Formula  Space group  Case  Theory  Remark  Result
IrAl  Pm-3m, no. 221  interstitial S atom, lowest-energy site, S coordinated by 2 Al and 3 Ir, relative to gas-phase S2  r2SCAN meta-GGA  not checked against measurements; the real crystal is probably full of vacancies, unlike this ideal one; the small cell strains the interstitial, raising its energy  solution energy (without zero-point energy) 6.29 eV; solution energy (with zero-point energy) 6.35 eV
bare TiN(100)  -  Ru atom (bonded to 7 C) of intact adsorbed tricarbonyl(2,3-dimethylbutadiene)ruthenium, coverage 0.86 per nm²  RPBE ΔSCF on r²SCAN+rVV10 geometries  its lab check passed, but had no case like this; its calibration, in a metal, may not carry over; less sure for a transition metal in a compound  core-level Ru 3d5/2 binding energy (from the Fermi level, calibrated to one measured line) 281.29 eV
platinum (111) surface with adsorbed SiF  -  simulation cell of 1.29 nm² in the surface plane  r²SCAN+rVV10//rev-vdW-DF2  -  mean formation energy per adsorbate (0.8 per nm², against HF(g), SiH4(g) and H2(g)) -3.87 eV; mean formation energy per adsorbate (2.3 per nm², against HF(g), SiH4(g) and H2(g)) -3.79 eV; mean formation energy per adsorbate (4.7 per nm², against HF(g), SiH4(g) and H2(g)) -3.73 eV
non-crystalline In–Ga–Zn oxide with [In]:[Ga]:[Zn] = 4:1:1  -  O atom (bonded to 4 In; 3.64 Å from the defect) at interstitial H (charge -1; as H on metal; nearest metals Zn at 1.7 Å, In at 2.3 Å, In at 2.4 Å, In at 2.5 Å and In at 3.0 Å)  r2SCAN meta-GGA  not checked against measurements; a learned potential made the glass; usually not the lowest form at this charge; includes a lasting rearrangement of the glass; without the cell's charged background, about 0.2 eV higher per unit of positive charge; with the core hole its sign may differ  initial-state O 1s binding-energy shift (relative to its element's mean in the defect-free film) -0.06 eV; initial-state O 1s binding-energy shift (relative to the same atom without the defect) 0.40 eV
amorphous In-Ga-Zn oxide (In:Ga:Zn = 5:1:6)  -  In atom (neighbours O at 2.08, 2.11, 2.14, 2.17 and 2.20 Å; nearest metal Zn at 3.06 Å; 4.86 Å from the defect) at an O vacancy holding one H (charge 0; as H on metal; the missing O was bonded to 2 In and 2 Zn; nearest metals In at 2.0 Å, Zn at 2.0 Å, In at 2.2 Å, Zn at 2.7 Å and Ga at 3.6 Å)  HSE06 on r²SCAN geometries  not checked against measurements; a learned potential made the glass; this method's Ga and In couplings were 30 to 70% too small in two measured radicals; the isotropic part lacks core polarization; this form is never the stable one in HSE06  isotropic ¹¹⁵In hyperfine coupling 30.0 MHz; principal ¹¹⁵In hyperfine value (smallest in size) 28.7 MHz; principal ¹¹⁵In hyperfine value (middle in size) 28.7 MHz; principal ¹¹⁵In hyperfine value (largest in size) 32.5 MHz
diamond cubic silicon  Fd-3m, no. 227  Au on a lattice site adjacent to an interstitial F atom, charge 0, spin 1, about Cs symmetry, nucleus: Si with 4 Si at 2.34 to 2.36 Å, 3.74 Å from the atom with the most spin  HSE06 hybrid DFT  the ground state is unsure; the isotropic part lacks core polarization  isotropic ²⁹Si hyperfine coupling a -18.3 MHz; axial ²⁹Si hyperfine coupling b (A∥ = a + 2b) -2.68 MHz
gaseous MoOCl(NEt2)  -  name: chloro(diethylamido)oxomolybdenum  ωB97M-V//ωB97X-D3(BJ)  a ground state's spin is unsure; spin-contaminated  change in the cation's energy on relaxing from the neutral's geometry -0.60 eV
aqueous conversion of [Si(C3H2O4)(OH)4]²⁻ (trigonal bipyramidal, singlet, ligand bound by 1 carboxyl O) to [SiO(C3H2O4)(OH)2]²⁻ (tetrahedral, singlet, ligand bound by 1 carboxyl O)  -  balanced by liquid water; ligand, in any protonation state: malonate  r²SCAN-D4/SMD//B3LYP-D4 with no outer waters  not checked against measurements  standard Gibbs energy change at 25 °C 28.0 kJ/mol
electron-impact dissociative attachment of GeH2(NH3) gas forming GeH(NH3) and H⁻  -  -  B2GP-PLYP-D3(BJ)//ωB97X-D3(BJ)  not checked against measurements  thermochemical threshold energy at 0 K 2.43 eV
the reaction Ni(CH2CHCH2)(Cp)* → Ni(CH2CHCH2)* + (Cp)* on Al/Ni-terminated NiAl(110)  -  -  harmonic transition-state theory on rev-vdW-DF2  this method missed its lab check on barriers; the saddle is mainly another motion than the bond's breaking  log10 of the forward rate constant in s⁻¹ (200 °C) 0.2; log10 of the forward rate constant in s⁻¹ (300 °C) 2.3; log10 of the forward rate constant in s⁻¹ (400 °C) 3.8; log10 of the backward rate constant in s⁻¹ (300 °C, per site at unit coverages) -4.7; log10 of the reaction probability per collision from the gas (300 °C) -9.5
the gas-phase reaction Al(EtCp) → Al(CH3) + cyclo[C(CH2)CHCHCHCH]  -  -  PBE0-D3(BJ)  the same calculation in ωB97M-V missed its lab check on main-group barriers; the saddle lies below the separated products  activation enthalpy at 298 K (one step) 256.7 kJ/mol; activation entropy at 298 K and 1 bar (one step) 5 J/(mol K)
otherwise H-covered 4H-SiC(000-1) with bilayer steps  -  reaction SiH3* + H* → SiH2* + H2(g) (elimination from an adsorbed fragment; the group's H leaves with the other site's H, and its Si atom bonds to that site) at an atom of a step's edge and a top atom bonded to it (Si-SiH3 and C-H), 2.62 nm² cell  HSE06-D3(BJ)//r²SCAN+rVV10  not checked against measurements  reaction energy (to the separated products) 2.18 eV; reaction energy (to the adsorbed products, before desorption) 2.11 eV; desorption energy of the gaseous product 0.08 eV